Calculated properties

freestanding Hf₀.₅Zr₀.₅O₂ membrane with (110) faces and 3 cation layers, derived from the polar oIII polymorph (Pca2_1), spontaneous polarization along c, Hf/Zr/Hf/Zr plane sequence, bare slab by PBEsol on r2SCAN+rVV10 geometries (remark: not checked against measurements; it may have no barrier to the lower form; only metastable) => E_surf (mean of both faces) 1.8 J m-2, E_rel (reference: bulk monoclinic P21/c) 1448.4 meV per cation, size of the vacuum-level shift from one face to the other 0.05 eV
freestanding polar orthorhombic (Pmn2_1) HfO₂ (100) slab with 12 cation layers, bare slab, Miller indices for a 3.4 × 5.1 × 3.8 Å cell by LDA on r2SCAN+rVV10 geometries (remark: not checked against measurements) => E_surf (mean of both faces) 2.1 J m-2, E_rel (reference: bulk monoclinic P21/c) 519.5 meV per cation, polymorph energy of the bulk from which the slab was cut, measured from the monoclinic (P21/c) bulk 101.0 meV per cation, size of the vacuum-level shift from one face to the other 0.01 eV
TaSi₂(101̄2) (P6₄22, No. 181), outer planes as cut: Si/TaSi/Ta/TaSi at depths of 0.0/0.4/0.8/1.3 Å by rev-vdW-DF2 (remark: not checked against measurements) => E_surf (at mid-range chemical potentials) 2.8 J m-2, E_surf (Si-poor limit) 2.7 J m-2, E_surf (Si-rich limit) 2.8 J m-2
PtSi(100) (Pnma, No. 62), outer planes as cut: Si/Si/Pt/Pt at depths of 0.0/0.8/1.8/1.9 Å, axes: 5.7 × 3.6 × 6.0 Å by optB88-vdW//rev-vdW-DF2 (remark: not checked against measurements) => E_surf (at mid-range chemical potentials) 1.6 J m-2
a free-standing (101) film of 6 cation layers cut from rutile (P42/mnm) SnO2, bare by one-shot HSE06 on r2SCAN+rVV10 orbitals and geometries (remark: not checked against measurements) => E_surf (mean of both faces) 1.6 J m-2, relative energy with respect to the bulk rutile phase (P42/mnm) 463.9 meV per cation
a free-standing (110) film of 8 cation layers cut from monoclinic (P21/c) ZrO2, with 2 H2O taken up on each face per 39 Å² cell by r2SCAN+rVV10 (remark: this method missed its lab check) => E_surf (mean of both faces, relative to the crystal and free H2O at 0 K) 0.3 J m-2, binding energy per adsorbed H₂O relative to the pristine film (negative for favorable binding) -1.714 eV
a free-standing (10-10) film of 6 cation layers cut from wurtzite (P63mc) GaN, 2×1 cell, with 1 H2O taken up on each face per 33 Å² cell by PBEsol on r2SCAN+rVV10 geometries (remark: the same calculation in r2SCAN+rVV10 missed its lab check) => E_surf (mean of both faces, relative to the crystal and free H2O at 0 K) 0.6 J m-2, binding energy per adsorbed H₂O relative to the pristine film (negative for favorable binding) -2.347 eV
TiSi₂(111) (Fddd, No. 70), outer planes as cut: Si/Ti/Ti/Si at depths of 0.0/0.3/1.3/1.6 Å, axes: 4.8 × 8.3 × 8.5 Å by r2SCAN+rVV10//rev-vdW-DF2 (remark: not checked against measurements) => E_surf (at mid-range chemical potentials) 2.4 J m-2
a free-standing (100) film of 6 cation layers cut from β (C2/m) Ga2O3, indexed on a 12.2 × 3.0 × 5.8 Å cell, 2×1 cell, with 2 H2O taken up on each face per 35 Å² cell by PBEsol on r2SCAN+rVV10 geometries (remark: the same calculation in r2SCAN+rVV10 missed its lab check) => E_surf (mean of both faces, relative to the crystal and free H2O at 0 K) 0.0 J m-2, binding energy per adsorbed H₂O relative to the pristine film (negative for favorable binding) -0.688 eV
MoSi₂(101) (I4/mmm, No. 139), outer planes as cut: Si/Mo/Si/Si at depths of 0.0/1.0/2.0/3.0 Å, axes: 3.2 × 3.2 × 7.9 Å by r2SCAN+rVV10//rev-vdW-DF2 (remark: not checked against measurements) => E_surf 2.6 J m-2
NbAl₃(001) (I4/mmm, No. 139), outer planes as cut: Al2/AlNb/Al2/AlNb at depths of 0.0/2.2/4.3/6.5 Å, axes: 3.8 × 3.8 × 8.6 Å by RPBE//rev-vdW-DF2 (remark: not checked against measurements) => E_surf (at mid-range chemical potentials) 1.7 J m-2
free-standing rutile (P42/mnm) TiO₂(001) slab with 3 cation layers, pristine surface, fixed symmetry by r2SCAN on r2SCAN+rVV10 geometries (remark: not checked against measurements; keeps its phase only while its symmetry is held) => E_surf (mean of both faces) 2.2 J m-2, size of the vacuum-level shift from one face to the other 0.00 eV